DFT results

## InAlP2 (P-4m2, tetragonal), yttrium dopant on an indium site (Y_In), with the pure elements as reservoirs
DFT-HSE06 results
remark: a hybrid suits this metal reservoir poorly; not checked against measurements
formation energy ΔEf with the Fermi level at the center of the bandgap: -1.19 eV
most stable charge state with the Fermi level at midgap: 0.00 e
E_form at the VBM (q = 0): -1.19 eV

## HfO2/GaAs(110) interface with a nearby oxygen vacancy, 0.8 Å into the amorphous HfO2 from interface 1, the upper (110) face of GaAs against HfO2, at a site bonded to 1 Ga + 2 Hf, Fermi level at the VBM of GaAs, against O2 molecules
DFT-r2SCAN results
remark: one site in one model; a lower structure may be missing; not checked against measurements
formation energy, charge state +2: 6.12 eV

## wz-GaN:Ca,Nb with 25% Ca and 12.5% Nb as percentages of all cation sites, stress-free, one quasi-random Ga30Ca12Nb6N48 cell
DFT (LDA) results
remark: not checked against measurements
longitudinal acoustic velocity along c (open circuit): 5.67 km/s

## SiH* dissociation to H* and Si* on the Pt(111) surface
rev-vdW-DF2 results
remark: this method missed its lab check
forward activation barrier from the adsorbed reactant: 0.78 eV

## reaction Ir(C2H4)2(Cp)* → Ir(C2H4)(Cp)* + C2H4* on Ir(211) precovered with 7.7 NH per nm², 1.82 nm² cell
harmonic transition-state theory on rev-vdW-DF2 results
remark: this method missed its lab check on clean surfaces' barriers; the barrier may be too high, as the path starts above the reactants' lowest state; DFT didn't follow the whole path; may be too fast, as any rise to the separated fragments isn't counted
log10 of the reactive uptake coefficient at 300 °C, excluding site blocking by the layer: -2.6

## polar orthorhombic (Pca21) Hf0.25Zr0.75O2 with Y on 6.25% of the cation sites and compensating vacancies on 1.56% of the O sites, stress-free, one quasi-random Zr23Hf7Y2O63 cell
r2SCAN+rVV10 results
remark: not checked against measurements
average ion-clamped dielectric constant ε∞: 4.90

## alpha-Al2O3(1-102) bearing 4.1 terminal OH/nm² and 4.1 bridging OH/nm², etch step *Al + *OH + HI(g) → *Al-I + H2O(g) (HI turning OH into H2O), 1.22 nm² cell
r2SCAN+rVV10 results
zero-point contribution to ΔE_rxn from separated reactants to separated products: 0.06 eV

## the aqueous cleavage of the Ge-Ge bond of Ge(OH)2-Ge on an edge of a ten-atom cage cut from germanium and capped with H, as on a (100) face (a cluster model of germanium) by HF2⁻, 3 further explicit waters, etchant at 1 mol/L, an alternative to the lowest path found, direct path with no adduct
PBE0-D3(BJ)/SMD//B3LYP-D4 results
remark: this method missed its lab check; ωB97M-V's barriers for Ge and SiGe are far above those from measured etch rates
Δ‡G at 25 °C (greatest increase from the reactants or any preceding local minimum): 114.6 kJ/mol

## interfacial Mn at coincident Ru(0001)/TaN(0001) (WC type, N-terminated), one solute atom per 1.01 nm², matched at 16:13 surface cells, rotated by 13.9°, TaN strained by 2.2% and 2.2%
RPBE results
remark: the same calculation in r2SCAN missed its lab check; an idealized interface, with no sites tried inside the TaN; the fracture surfaces are metastable
Rice-Wang strengthening energy per solute atom (positive = strengthening, negative = embrittling), solute remaining on the TaN surface: -0.11 eV

## bare (0001) surface of β-Si3N4 in a reconstructed form, one impact of a neutral 50 eV Ar atom, incident along the normal, aimed at a point 0.1 Å from the middle of the widest gap between the top atoms, on a line that passes 0.24 Å from N 1.7 Å below the top and 1.54 Å from Si 1.9 Å below the top, slab at 0 K, depths below the host's highest atom, negative above it
r2SCAN molecular dynamics results
remark: one trajectory, not a mean
kinetic energy of the impinging particle at a simulation time of 0.8 fs: 50.02 eV
kinetic energy of the impinging particle at a simulation time of 5 fs: 49.70 eV
kinetic energy of the impinging particle at a simulation time of 9.2 fs: 47.24 eV
kinetic energy of the impinging particle at a simulation time of 13.7 fs: 35.46 eV
kinetic energy of the impinging particle at a simulation time of 19.3 fs: 19.56 eV
kinetic energy of the impinging particle at a simulation time of 27.8 fs: 8.14 eV

## rutile (TiO2), nickel dopant on a titanium site (Ni_Ti), charge +2, spin 1, about Cs symmetry, nucleus: O with 3 Ti at 1.88 to 2.13 Å, 2.74 Å from the atom with the most spin
DFT-HSE06 results
remark: a lower, rearranged state exists; the ground state is unsure
¹⁷O principal hyperfine coupling constant (smallest in magnitude): -0.34 MHz
¹⁷O principal hyperfine coupling constant (middle by magnitude): -6.26 MHz
largest-magnitude principal value of the ¹⁷O hyperfine tensor: -8.75 MHz
core spin-polarisation contribution to A_iso(¹⁷O): 3.77 MHz

## the aqueous cleavage of the Si-O bond of Si(CH3)2(OH)-OSi(OH)3 (a cluster model of a low-k organosilicate) by two HF, 3 further explicit waters, etchant at 1 mol/L, its parts already together, associative path
LC-ωPBE-D3(BJ)/SMD//B3LYP-D4 results
remark: this method missed its lab check; the change with temperature is unreliable
common logarithm of the transition-state theory (TST) rate per bond per second with 1 molar pre-associated etchant at 80 °C: 0.8

## diffusion of W along the (11-22)[1-100] symmetric tilt GB in hcp Ru
DFT-r2SCAN results
remark: this method missed its lab check
E_segr vs the solute in its ground-state site in bulk Ru (<0 = bound): -0.16 eV

## clean tungsten (110) surface, ordered monolayer of the thiol C11H25NS (R-SH → RS* + ½ H2, R = 11-aminoundecyl), 4.72 molecules per nm², 1 per cell
optB88-vdW on rev-vdW-DF2 geometries results
remark: this kind of calculation missed its lab check; such changes were mostly too negative; noisy by about 0.05 eV
coating-induced work function change: -3.00 eV

## isolated Co_ad on pseudomorphic Co_2ML/Rh(111)
transition-state theory on PBEsol results
remark: not checked against measurements; it's partly embedded in the top layer; the added element's arrangement is assumed
k_hop per path along the easiest direction (T = 25 °C): 1.2e+07 s⁻¹
k_hop per path along the easiest direction (T = 100 °C): 1.8e+08 s⁻¹
k_hop per path along the easiest direction (T = 250 °C): 3.6e+09 s⁻¹
k_hop per path along the easiest direction (T = 400 °C): 2e+10 s⁻¹

## Sn diffusion along the Cu(111)/Ru(0001) coincidence interface, matched at 13:12 surface cells, rotated by 16.1°, Ru strained by -2.7% and -2.7%
DFT-PBEsol results
remark: the same calculation in r2SCAN missed its lab check; an idealized interface
activation energy for diffusion along [-101] (including any defect formation energy): 1.57 eV
activation energy for diffusion along [1-21] (including any defect formation energy): 1.57 eV
minimum activation energy over directions, referenced to bulk diffusion: -0.21 eV
Qgb,min − Q_bulk + E_seg: -0.63 eV